SiO2 (amorphous, densified), one HCl molecule, at the bottleneck of one simulation cell, within a ring of 9 Si and 9 O, centered 1.99 Å from the nearest atom of the unperturbed glass, shortest contact H···O 1.51 Å; r2SCAN on r2SCAN+rVV10 geometries (remark: not checked against measurements; the glass is a bond-switching model; for the intact gas, which may also react with the glass; the top is approximate, as no saddle converged); permeation activation energy E_P (maximum along the most favorable pathway through the glass, measured from the free gas) 2.56 eV; diffusion energy barrier ΔE_diff (top of the easiest pathway through the glass, with the lowest-energy site as zero) 2.25 eV